Simulation summary

Stillinger-Weber (force field) run on (100)-oriented ordered Cd0.5Hg0.5S surface in Pmn21, 8.3 Å thick film finished: surface formation energy = 0.79 J/m^2
DFT (PBE) run on (11-20)-oriented theta-NTa surface, 8.9 Å thick film finished: surface formation energy = 3.10 J/m^2
DFT (PBE) run on (110)-oriented Fe2MnNi surface in Pmmm, 4.1 Å thick film finished: surface formation energy = 2.36 J/m^2
DFT (PBE) run on TiNiSi in F-43m, (110) surface, 5.9 Å film finished: surface formation energy = 2.35 J/m^2
MACE-MPA-0 (machine-learned potential) run on (001)-oriented CoGe2Pd surface in P21, 14.6 Å thick film finished: surface formation energy = 0.85 J/m^2
DFT (r2SCAN) run on (100)-oriented CN4Zr5 surface in C2/m, 4.7 Å thick film (remark: doubtful: it includes the strain energy of another functional's geometry) finished: surface formation energy = 2.82 J/m^2
DFT (PBE) run on LuRu2Si2 in I4/mmm, (100) surface, 6.2 Å film finished: surface formation energy = 2.18 J/m^2
PET-MAD-S 1.6 (machine-learned potential) run on C54 TiGe2 in Fddd, (100) surface, 6.3 Å film finished: surface formation energy = 1.60 J/m^2
PET-OMat-S (machine-learned potential) run on (110)-oriented GePb surface in F-43m, 11.4 Å thick film finished: surface formation energy = 0.46 J/m^2
DFT-LDA run on (100)-oriented AgCuS surface in Cmcm, 7.8 Å thick film (remark: doubtful: it includes the strain energy of another functional's geometry) finished: surface formation energy = 0.42 J/m^2
DFT-LDA run on (010)-oriented AgTeTl surface in Pnma, 7.3 Å thick film (remark: doubtful: it includes the strain energy of another functional's geometry) finished: surface formation energy = 0.38 J/m^2
PET-OMat-S (machine-learned potential) run on (10-10)-oriented 1T-NiTe2 surface, 16.6 Å thick film finished: surface formation energy = 0.43 J/m^2
DFT (PBEsol) run on InGaAlAs3 in P3m1, (11-20) surface, 4.1 Å film finished: surface formation energy = 0.54 J/m^2
DFT (r2SCAN) run on (110)-oriented rutile O2Ti surface, 12.9 Å thick film (remark: doubtful: it includes the strain energy of another functional's geometry) finished: surface formation energy = 0.62 J/m^2 [measured: O2Ti (rutile, P42/mnm): mean surface energy = 2.2 J/m² (calorimetry)]
SevenNet-l3i5 (machine-learned potential) run on (010)-oriented AlGaN6Sc4 surface in C2/m, 4.6 Å thick film finished: surface formation energy = 2.40 J/m^2
PET-OMAD-S (machine-learned potential) run on (100)-oriented rutile O2V surface, 6.9 Å thick film finished: surface formation energy = 0.74 J/m^2